{"compound": "zinc-blende InP", "space_group": "F-43m", "system": "P on In's site next to a vacancy of In, charge 0, spin 1/2, about Cs symmetry, nucleus: P with 4 In at 2.56 to 2.57 Å, 4.06 Å from the atom with the most spin", "method": "PBEsol on HSE06 geometries", "remark": "a lower, rearranged state exists", "net spin on the atom (in its Voronoi cell) [electrons]": 0.044}